Formula & Space group & System & Theory & Result \\
\hline
BSe & R3m & - & HISS & calculated band gap Eg 3.2 eV \\
NaScAs2O7 & C2, #5 & Sn incorporated on the As sublattice, 25% Sn doping & DFT-r2SCAN & net spin magnetisation per cell 1 μB; maximum site-projected spin moment 0.674 μB \\